We ran HSE06+D3(BJ) on HfZr2S2Te4 (Cm, No. 8) (remark: doubtful: it includes the strain energy of another functional's geometry) and found that its formation energy is -1.27 eV per atom.

We ran SOGGA on Sc2N (R-3m, No. 166) (remark: doubtful: it includes the strain energy of another functional's geometry) and found that its formation energy is -1.37 eV per atom.

When Y2Pt (Pnma) is calculated with WC (remark: doubtful: it includes the strain energy of another functional's geometry), the formation energy is -0.93 eV per atom.

We ran OFR2 on a 2D sheet of In2Te3 (P1, No. 1) (1 layer) (remark: doubtful: it includes the strain energy of another functional's geometry) and found that its formation energy is -0.30 eV per atom.

We ran MACE-MPA-0 (machine-learned potential) on Pb3SnO6 (R-3, No. 148) and found that its formation energy is -1.30 eV per atom.

When Ta4Ru3RhGa2Al2 (Imm2, No. 44) is calculated with r2SCAN meta-GGA, the formation energy is -0.46 eV per atom.

When MgBe2Hg9S6Te6 (Cm, No. 8) is calculated with PET-OMat-S (machine-learned potential), the formation energy is -0.25 eV per atom.

When Co4Se5S3 (R3) is calculated with SevenNet-0 (machine-learned potential), the formation energy is -0.29 eV per atom.

We ran WC on Ta3Al2C (P4132) (remark: doubtful: it includes the strain energy of another functional's geometry) and found that its formation energy is -0.50 eV per atom.

We ran PET-OMAD-S (machine-learned potential) on BaGa4Al3 (P4/mmm) and found that its formation energy is -0.22 eV per atom.

We ran HSE06 hybrid DFT on Ni4Cu4Zn (I4/mmm, No. 139) (remark: doubtful: it includes the strain energy of another functional's geometry) and found that its formation energy is 0.06 eV per atom.

We ran DFT (PBEsol) on Mn2Fe4CoNi5 (Pmm2, No. 25) and found that its formation energy is 0.00 eV per atom.